Simulation summary

When a copper-for-zinc substitution (site 1 of 2) in La4Zn3Si5 [P-6m2] (sublattice concentration 1/9) is calculated with PBEsol, the mean density of states in a window of roughly ±0.4 eV centred on EF is 0.488 states/eV per atom.